Simulation summary

At the PBEsol level, A7 antimony (-1% [11-20] uniaxial strain) shows a cell length a of 4.331 angstrom, a cell parameter along the c axis of 11.08 angstrom, a ρ_calc of 6.790 g/cm^3, a nearest-neighbor distance averaged over all atoms of 2.921 angstrom, a smallest first-neighbour distance of antimony of 2.921 angstrom and a maximum distance from Sb to its first-shell neighbors of 3.298 angstrom. In experiments on unstrained Sb (A7, R-3m), the density is 6.62 g/cm³. In experiments on unstrained Sb (rhombohedral, R-3m), a = 4.307, c = 11.273 Å (hexagonal axes).